crystal, space group, method, surface energy σ [J/m^2]
Be₇BO₇N(10-11) slab, P3m1, r2SCAN meta-GGA, 1.95